Compound  Case  Functional  Remark  Energy relative to the favored configuration with site symmetry 222 [eV]  Average Zr nearest-neighbor distance [Å]  Displacement of the Zr atom from its ideal lattice site [Å]  net magnetic moment per dopant [μ_B]
InAs (F-43m) with Zr on 3.12% of the In sites (5.6×10²⁰ cm⁻³)  periodic array of neutral dopants, at the undoped r2SCAN+rVV10 lattice, a competing form, site symmetry -43m  r2SCAN meta-GGA  not checked against measurements  0.05  2.623  0.00  0.91